crystal	symmetry	system	functional	remark	result
Sr<sub>3</sub>Ga<sub>2</sub>As<sub>4</sub>	C2/c	-	hybrid DFT (HSE06)	-	ΔH<sub>f</sub> -0.99 eV per atom
GeV<sub>2</sub>O<sub>6</sub> (01-2) surface	P-1	-	DFT (r2SCAN)	-	surface energy σ 0.62 J m-2
Ti8W56Ga	R3m	no spin	DFT (r2SCAN)	-	volume per atom 15.9 A^3/atom
Al32B	Pm-3m	no spin	DFT (r2SCAN)	-	ρ 2.79 g/cc; cohesive energy (E<sub>coh</sub>) 3.63 eV per atom; density of states at the Fermi level 0.377 per eV per atom
Mg<sub>6</sub>Se<sub>5</sub>S	C2/m	-	r²SCAN+rVV10	-	ρ 4.00 g/cc; formation energy ΔE<sub>cp</sub> relative to the most competing phases 6 meV atom⁻¹; cohesive energy (E<sub>coh</sub>) 3.79 eV per atom
In3AlN4	Cm	(31-3) surface	DFT (r2SCAN)	-	surface energy σ 1.57 J m-2
Cu<sub>2</sub>ScO<sub>4</sub> (110) surface	C2/c	-	DFT (r2SCAN)	may be polar	surface energy σ 1.44 J m-2
W<sub>2</sub>CuAl<sub>5</sub> (101) surface	P4/mmm	-	DFT (r2SCAN)	-	surface energy σ 2.17 J m-2
Hg<sub>7</sub>Cd<sub>8</sub>RuTe<sub>8</sub>S<sub>8</sub>	P1	-	r²SCAN+rVV10	-	rigidity modulus 13 GPa; Young's modulus (Y) 36 GPa
Ru<sub>2</sub>VIn	P4/mmm	-	DFT (r2SCAN)	-	surface energy of the most stable facet and termination 1.03 J m-2; work function ϕ of the energetically favoured termination of the easiest-to-form crystal face 4.05 eV
B2 HfRh	-	-	r²SCAN, from the Fermi surface	-	average Drude plasma frequency 7.14 eV
BaIn2Te4	Cccm	(131) surface	r²SCAN+rVV10	-	surface energy σ 0.41 J m-2